Relaxed structures from a DFT study of Mo on Si's site at the Lomer edge dislocation in Si (Fd-3m)

They can include metastable forms and reference structures, such as a clean host or a free molecule. Learned potentials proposed many of the starting structures, and made any amorphous part.

The defect in the dipole's cell (MoSi559, charge +2, net moment 2 μB), relaxed in r2SCAN:
560
Lattice="19.118 -19.3038 -1.9265 19.1181 19.3038 1.9234 0 0 15.3992" pbc="T T T"
Si 19.195 -17.249 -0.003
Si 21.21 -15.866 -0.004
Si 17.379 -15.844 -0.004
Si 15.888 -11.68 -0.005
Si 19.624 -11.74 -0.004
Si 23.467 -11.732 -0.003
Si 12.109 -11.57 -0.01
Si 25.448 -10.369 -0.003
Si 14.035 -10.301 -0.007
Si 17.779 -10.317 -0.005
Si 21.548 -10.344 -0.004
Si 8.273 -6.474 -0.002
Si 12.109 -6.481 -0.005
Si 15.827 -6.305 -0.004
Si 19.539 -6.181 -0.005
Si 23.404 -6.163 -0.003
Si 27.358 -6.039 -0.002
Si 31.281 -6.042 -0.001
Si 10.194 -5.237 -0.002
Si 6.492 -5.018 -0.001
Si 13.896 -5.026 -0.003
Si 17.586 -4.807 -0.003
Si 21.411 -4.792 -0.005
Si 25.299 -4.739 -0.001
Si 33.337 -4.738 -0.001
Si 29.323 -4.582 0
Si 9.009 -1.238 -0.001
Si 11.393 -1.24 -0.001
Si 5.414 -0.761 0
Si 14.993 -0.76 -0.003
Si 1.541 -0.704 0
Si 18.886 -0.686 -0.014
Si 35.898 -0.664 -0.003
Si 22.784 -0.608 -0.024
Si 26.738 -0.597 0.03
Si 31.952 -0.545 -0.003
Si 18.844 -18.591 1.922
Si 17.577 -14.487 1.921
Si 21.394 -14.495 1.921
Si 19.527 -13.107 1.921
Si 23.394 -13.134 1.922
Si 15.822 -12.991 1.922
Si 10.173 -9.044 1.905
Si 14.044 -9.015 1.919
Si 17.784 -8.978 1.92
Si 21.551 -8.952 1.921
Si 25.45 -8.935 1.922
Si 29.314 -8.929 1.923
Si 12.108 -7.767 1.914
Si 8.261 -7.747 1.923
Si 15.891 -7.622 1.92
Si 19.631 -7.554 1.919
Si 23.471 -7.567 1.921
Si 27.378 -7.486 1.923
Si 10.198 -3.992 1.923
Si 6.59 -3.718 1.925
Si 13.804 -3.725 1.923
Si 17.401 -3.443 1.916
Si 21.242 -3.405 1.909
Si 25.185 -3.341 1.924
Si 33.464 -3.34 1.923
Si 29.335 -3.132 1.933
Si 8.511 -2.473 1.923
Si 11.886 -2.475 1.924
Si 4.99 -2.093 1.924
Si 15.406 -2.096 1.923
Si 19.221 -2.032 1.916
Si 23.096 -1.986 1.918
Si 35.566 -2.016 1.922
Si 27.103 -1.928 1.949
Si 31.569 -1.895 1.924
Si 7.941 1.898 1.924
Si 12.453 1.896 1.924
Si 3.938 2.024 1.924
Si 16.456 2.023 1.924
Si 20.32 2.066 1.928
Si 24.12 2.08 1.943
Si 34.513 2.097 1.92
Si 27.613 2.464 1.917
Si 30.993 2.477 1.921
Si 10.195 3.113 1.923
Si 6.043 3.345 1.923
Si 14.348 3.344 1.924
Si 18.298 3.442 1.925
Si 22.137 3.465 1.92
Si 25.697 3.721 1.914
Si 32.913 3.723 1.92
Si 29.298 3.985 1.918
Si 8.257 7.483 1.924
Si 12.131 7.483 1.925
Si 16.036 7.574 1.927
Si 19.861 7.59 1.943
Si 23.614 7.623 1.924
Si 27.333 7.677 1.879
Si 10.194 8.926 1.924
Si 14.056 8.935 1.925
Si 17.942 8.976 1.933
Si 21.724 8.987 1.924
Si 25.455 9.008 1.923
Si 29.27 8.965 1.9
Si 23.683 12.998 1.923
Si 16.111 13.141 1.926
Si 19.977 13.115 1.925
Si 18.111 14.503 1.925
Si 21.927 14.494 1.924
Si 19.198 -17.249 3.848
Si 21.212 -15.866 3.846
Si 17.382 -15.843 3.846
Si 15.895 -11.677 3.848
Si 19.627 -11.738 3.847
Si 23.468 -11.731 3.847
Si 12.121 -11.562 3.849
Si 25.449 -10.369 3.847
Si 14.046 -10.294 3.849
Si 17.785 -10.312 3.848
Si 21.55 -10.343 3.847
Si 8.277 -6.474 3.849
Si 12.101 -6.496 3.847
Si 15.827 -6.306 3.844
Si 19.539 -6.179 3.84
Si 23.401 -6.165 3.847
Si 27.356 -6.039 3.847
Si 10.196 -5.237 3.849
Si 6.493 -5.02 3.849
Si 13.889 -5.035 3.846
Si 17.585 -4.805 3.843
Si 21.411 -4.789 3.839
Si 25.294 -4.742 3.848
Si 33.335 -4.736 3.848
Si 9.006 -1.241 3.849
Si 11.387 -1.243 3.849
Si 5.415 -0.761 3.85
Si 14.977 -0.764 3.848
Si 1.543 -0.705 3.85
Si 18.854 -0.702 3.847
Si 35.903 -0.664 3.847
Si 31.96 -0.545 3.848
Si 7.547 0.549 3.849
Si 12.845 0.547 3.849
Si 3.603 0.671 3.848
Si 16.789 0.669 3.849
Si 20.67 0.716 3.85
Si 34.09 0.767 3.846
Si 28.122 1.244 3.846
Si 30.502 1.245 3.847
Si 10.195 4.573 3.849
Si 6.169 4.743 3.848
Si 14.22 4.741 3.85
Si 21.929 4.818 3.848
Si 25.6 5.014 3.846
Si 33.014 5.023 3.846
Si 29.303 5.23 3.844
Si 8.232 6.036 3.849
Si 12.157 6.036 3.849
Si 16.111 6.169 3.85
Si 27.381 6.465 3.844
Si 31.224 6.469 3.845
Si 21.724 10.324 3.849
Si 25.457 10.293 3.847
Si 19.879 11.747 3.85
Si 23.613 11.684 3.848
Si 22.124 15.85 3.849
Si 18.294 15.874 3.849
Si 20.308 17.257 3.848
Si 31.282 -6.045 3.851
Si 29.324 -4.587 3.853
Si 22.731 -0.66 3.854
Si 26.68 -0.556 3.853
Si 24.547 0.758 3.865
Si 18.113 4.81 3.85
Si 19.977 6.2 3.85
Si 23.683 6.314 3.85
Si 14.06 10.369 3.85
Si 17.95 10.36 3.856
Si 16.033 11.742 3.853
Si 12.134 11.816 3.85
Si 18.844 -18.591 5.772
Si 17.577 -14.487 5.772
Si 21.394 -14.495 5.772
Si 19.528 -13.106 5.772
Si 23.394 -13.134 5.772
Si 15.821 -12.991 5.772
Si 10.175 -9.043 5.792
Si 14.047 -9.011 5.776
Si 17.788 -8.971 5.772
Si 21.551 -8.951 5.772
Si 25.45 -8.935 5.772
Si 29.314 -8.93 5.772
Si 12.11 -7.765 5.782
Si 8.262 -7.747 5.776
Si 15.894 -7.616 5.774
Si 23.471 -7.568 5.772
Si 19.636 -7.544 5.773
Si 27.377 -7.486 5.772
Si 10.195 -3.993 5.774
Si 6.588 -3.719 5.775
Si 13.799 -3.728 5.771
Si 17.389 -3.453 5.771
Si 21.22 -3.431 5.772
Si 25.173 -3.346 5.772
Si 33.463 -3.34 5.773
Si 29.323 -3.12 5.772
Si 8.509 -2.474 5.773
Si 11.883 -2.476 5.775
Si 4.989 -2.093 5.774
Si 15.4 -2.099 5.772
Si 19.206 -2.046 5.773
Si 23.069 -2.026 5.773
Si 35.566 -2.017 5.772
Si 27.072 -1.905 5.772
Si 31.567 -1.895 5.773
Si 7.941 1.898 5.774
Si 12.45 1.896 5.774
Si 3.94 2.024 5.774
Si 16.451 2.022 5.774
Si 20.312 2.058 5.773
Si 24.106 2.097 5.773
Si 34.517 2.098 5.771
Si 27.621 2.471 5.773
Si 30.998 2.477 5.773
Si 10.195 3.113 5.774
Si 6.044 3.345 5.773
Si 14.345 3.343 5.775
Si 18.295 3.438 5.775
Si 22.126 3.465 5.775
Si 25.703 3.719 5.774
Si 32.917 3.724 5.771
Si 29.307 3.991 5.773
Si 8.258 7.483 5.774
Si 12.132 7.482 5.774
Si 16.039 7.571 5.774
Si 19.879 7.566 5.775
Si 23.609 7.625 5.775
Si 27.371 7.738 5.773
Si 10.195 8.925 5.774
Si 14.059 8.933 5.774
Si 17.954 8.961 5.775
Si 21.723 8.989 5.775
Si 25.454 9.012 5.774
Si 29.303 9.004 5.773
Si 23.685 12.997 5.774
Si 16.109 13.146 5.774
Si 19.979 13.115 5.775
Si 18.111 14.503 5.774
Si 21.929 14.494 5.774
Si 19.196 -17.249 7.698
Si 21.211 -15.866 7.696
Si 17.379 -15.844 7.697
Si 15.89 -11.678 7.698
Si 19.624 -11.738 7.697
Si 23.466 -11.732 7.697
Si 12.11 -11.569 7.707
Si 25.448 -10.369 7.697
Si 14.036 -10.299 7.701
Si 17.781 -10.313 7.696
Si 21.548 -10.343 7.697
Si 8.273 -6.474 7.702
Si 12.11 -6.48 7.702
Si 15.83 -6.302 7.7
Si 19.541 -6.177 7.704
Si 23.401 -6.165 7.698
Si 27.356 -6.039 7.697
Si 31.283 -6.045 7.694
Si 10.194 -5.237 7.701
Si 6.491 -5.018 7.701
Si 13.896 -5.025 7.7
Si 17.588 -4.802 7.702
Si 21.413 -4.788 7.706
Si 25.294 -4.742 7.697
Si 33.337 -4.738 7.697
Si 29.325 -4.587 7.691
Si 9.006 -1.241 7.698
Si 11.387 -1.242 7.699
Si 5.415 -0.761 7.699
Si 14.977 -0.765 7.697
Si 1.543 -0.705 7.7
Si 18.854 -0.703 7.698
Si 22.731 -0.66 7.692
Si 35.903 -0.665 7.697
Si 26.681 -0.556 7.692
Si 31.96 -0.545 7.697
Si 7.547 0.549 7.699
Si 12.845 0.547 7.699
Si 3.603 0.671 7.698
Si 16.789 0.669 7.699
Si 20.67 0.716 7.698
Si 24.547 0.758 7.681
Si 34.09 0.767 7.696
Si 28.123 1.244 7.699
Si 30.502 1.245 7.699
Si 10.195 4.573 7.699
Si 6.169 4.743 7.698
Si 14.22 4.741 7.7
Si 18.113 4.81 7.699
Si 21.93 4.817 7.702
Si 25.6 5.014 7.702
Si 33.013 5.023 7.697
Si 29.303 5.23 7.702
Si 8.232 6.036 7.699
Si 12.157 6.035 7.699
Si 16.111 6.169 7.699
Si 19.977 6.199 7.7
Si 23.683 6.314 7.7
Si 27.381 6.465 7.702
Si 31.224 6.469 7.699
Si 21.724 10.324 7.701
Si 25.457 10.293 7.7
Si 14.062 10.366 7.698
Si 17.95 10.36 7.693
Si 16.034 11.742 7.696
Si 19.879 11.747 7.7
Si 23.613 11.685 7.7
Si 12.136 11.812 7.699
Si 22.123 15.85 7.699
Si 18.294 15.874 7.699
Si 20.308 17.257 7.697
Si 18.84 -18.592 9.622
Si 17.568 -14.488 9.622
Si 21.389 -14.496 9.621
Si 19.522 -13.108 9.622
Si 23.391 -13.135 9.622
Si 15.811 -12.993 9.622
Si 10.178 -9.034 9.629
Si 14.046 -9.011 9.624
Si 17.785 -8.977 9.623
Si 21.552 -8.952 9.623
Si 25.45 -8.934 9.622
Si 29.314 -8.929 9.622
Si 12.113 -7.76 9.625
Si 8.257 -7.75 9.626
Si 15.893 -7.619 9.623
Si 19.632 -7.553 9.624
Si 23.472 -7.567 9.623
Si 27.378 -7.486 9.622
Si 10.197 -3.991 9.625
Si 6.589 -3.717 9.626
Si 13.806 -3.72 9.624
Si 17.401 -3.442 9.628
Si 21.242 -3.405 9.636
Si 25.186 -3.341 9.621
Si 33.465 -3.341 9.622
Si 29.336 -3.132 9.612
Si 8.511 -2.472 9.624
Si 11.886 -2.474 9.625
Si 4.989 -2.092 9.624
Si 15.409 -2.093 9.625
Si 19.222 -2.031 9.631
Si 23.096 -1.985 9.629
Si 35.566 -2.017 9.622
Si 27.104 -1.928 9.596
Si 31.57 -1.896 9.62
Si 7.941 1.898 9.623
Si 12.453 1.897 9.625
Si 3.939 2.024 9.623
Si 16.456 2.023 9.624
Si 20.32 2.066 9.619
Si 24.12 2.078 9.604
Si 34.513 2.097 9.622
Si 27.613 2.464 9.629
Si 30.993 2.477 9.625
Si 10.195 3.113 9.624
Si 6.043 3.345 9.623
Si 14.348 3.344 9.625
Si 18.298 3.441 9.625
Si 22.137 3.465 9.631
Si 25.697 3.721 9.635
Si 32.913 3.723 9.622
Si 29.298 3.986 9.628
Si 8.257 7.483 9.624
Si 12.131 7.483 9.623
Si 16.037 7.573 9.623
Si 19.861 7.59 9.607
Si 23.614 7.623 9.626
Si 10.194 8.925 9.624
Si 14.057 8.934 9.624
Si 17.943 8.976 9.616
Si 21.724 8.987 9.626
Si 25.455 9.009 9.625
Si 29.271 8.966 9.643
Si 23.683 12.998 9.625
Si 16.111 13.141 9.623
Si 19.977 13.115 9.624
Si 18.111 14.503 9.624
Si 21.927 14.494 9.624
Si 27.333 7.678 9.667
Si 19.182 -17.247 11.547
Si 21.202 -15.866 11.546
Si 17.359 -15.844 11.546
Si 15.89 -11.68 11.547
Si 19.625 -11.739 11.546
Si 23.467 -11.732 11.546
Si 12.114 -11.564 11.548
Si 25.448 -10.369 11.547
Si 14.04 -10.298 11.547
Si 17.78 -10.316 11.547
Si 21.549 -10.344 11.547
Si 8.272 -6.473 11.549
Si 12.109 -6.481 11.548
Si 15.828 -6.304 11.547
Si 19.539 -6.181 11.548
Si 23.405 -6.163 11.547
Si 27.359 -6.039 11.546
Si 31.281 -6.042 11.546
Si 10.194 -5.237 11.549
Si 6.491 -5.018 11.55
Si 13.896 -5.025 11.548
Si 17.586 -4.806 11.548
Si 21.411 -4.792 11.55
Si 25.299 -4.739 11.546
Si 33.337 -4.738 11.547
Si 29.323 -4.582 11.545
Si 9.009 -1.237 11.548
Si 11.392 -1.239 11.55
Si 5.414 -0.76 11.55
Si 14.993 -0.758 11.55
Si 1.541 -0.705 11.55
Si 35.898 -0.664 11.548
Si 26.738 -0.598 11.516
Si 31.953 -0.546 11.547
Si 7.547 0.55 11.549
Si 12.855 0.549 11.55
Si 3.601 0.671 11.548
Si 24.699 0.767 11.503
Si 34.082 0.765 11.545
Si 10.194 4.574 11.549
Si 6.167 4.743 11.548
Si 14.217 4.743 11.549
Si 18.108 4.819 11.544
Si 21.88 4.882 11.51
Si 32.999 5.024 11.547
Si 8.23 6.036 11.549
Si 12.154 6.037 11.549
Si 19.942 6.242 11.53
Si 23.69 6.3 11.544
Si 14.059 10.369 11.548
Si 17.951 10.358 11.547
Si 16.034 11.741 11.548
Si 19.877 11.748 11.549
Si 23.61 11.684 11.549
Si 12.134 11.817 11.547
Si 18.293 15.874 11.549
Si 22.123 15.85 11.549
Si 20.307 17.257 11.548
Si 18.885 -0.686 11.561
Si 22.782 -0.607 11.572
Si 16.81 0.678 11.552
Si 20.705 0.751 11.556
Si 28.121 1.239 11.56
Si 30.496 1.245 11.55
Si 29.271 5.217 11.562
Si 16.104 6.173 11.551
Si 27.292 6.361 11.591
Si 31.198 6.456 11.554
Si 21.721 10.324 11.55
Si 25.451 10.289 11.552
Si 25.508 4.85 11.661
Si 18.84 -18.591 13.472
Si 17.568 -14.488 13.47
Si 21.389 -14.496 13.47
Si 19.521 -13.108 13.47
Si 23.391 -13.135 13.471
Si 15.81 -12.994 13.47
Si 10.178 -9.034 13.468
Si 14.046 -9.011 13.471
Si 17.785 -8.977 13.471
Si 21.553 -8.952 13.471
Si 25.451 -8.934 13.472
Si 29.315 -8.929 13.472
Si 8.257 -7.75 13.472
Si 12.113 -7.76 13.471
Si 15.893 -7.62 13.472
Si 19.633 -7.553 13.471
Si 23.473 -7.567 13.472
Si 27.379 -7.485 13.472
Si 10.197 -3.991 13.473
Si 6.59 -3.716 13.475
Si 13.805 -3.721 13.472
Si 17.396 -3.449 13.471
Si 21.232 -3.415 13.472
Si 25.192 -3.342 13.472
Si 33.464 -3.342 13.473
Si 29.331 -3.127 13.472
Si 8.512 -2.471 13.473
Si 11.886 -2.474 13.474
Si 4.989 -2.092 13.474
Si 15.408 -2.095 13.473
Si 19.217 -2.043 13.473
Si 23.093 -2.006 13.473
Si 35.565 -2.018 13.472
Si 27.096 -1.912 13.473
Si 31.568 -1.898 13.472
Mo 23.425 1.513 13.472
Si 7.94 1.899 13.473
Si 12.462 1.899 13.474
Si 3.933 2.024 13.473
Si 16.483 2.032 13.474
Si 20.403 2.125 13.474
Si 34.482 2.102 13.471
Si 27.454 2.439 13.472
Si 30.933 2.495 13.472
Si 10.198 3.114 13.474
Si 6.041 3.346 13.473
Si 14.36 3.349 13.474
Si 25.253 3.272 13.474
Si 18.325 3.464 13.475
Si 22.167 3.66 13.475
Si 32.872 3.725 13.47
Si 29.177 3.951 13.472
Si 8.257 7.484 13.473
Si 12.13 7.484 13.474
Si 16.035 7.576 13.474
Si 19.866 7.582 13.474
Si 23.601 7.609 13.474
Si 27.349 7.698 13.473
Si 10.194 8.926 13.474
Si 14.055 8.937 13.474
Si 17.946 8.971 13.474
Si 21.723 8.987 13.475
Si 25.447 8.998 13.473
Si 29.282 8.979 13.472
Si 23.682 12.998 13.474
Si 16.111 13.141 13.474
Si 19.976 13.115 13.475
Si 18.11 14.503 13.474
Si 21.927 14.494 13.474
Si 25.507 4.85 15.287
Si 7.547 0.549 15.398
Si 12.855 0.549 15.398
Si 3.602 0.671 15.398
Si 16.809 0.677 15.397
Si 20.707 0.75 15.392
Si 24.699 0.768 15.443
Si 34.082 0.765 15.396
Si 28.122 1.239 15.385
Si 30.496 1.246 15.394
Si 10.194 4.574 15.398
Si 6.167 4.743 15.398
Si 14.217 4.743 15.4
Si 18.107 4.82 15.405
Si 21.88 4.883 15.439
Si 32.998 5.022 15.394
Si 29.271 5.216 15.383
Si 8.23 6.036 15.398
Si 12.154 6.037 15.399
Si 16.104 6.174 15.398
Si 19.942 6.242 15.419
Si 23.69 6.301 15.405
Si 27.292 6.36 15.353
Si 31.198 6.456 15.388
Si 21.721 10.324 15.399
Si 25.451 10.289 15.395
Si 14.059 10.37 15.399
Si 17.951 10.358 15.402
Si 16.034 11.741 15.4
Si 19.877 11.748 15.4
Si 23.61 11.684 15.398
Si 12.134 11.818 15.399
Si 22.123 15.85 15.399
Si 18.293 15.873 15.399
Si 20.307 17.257 15.397
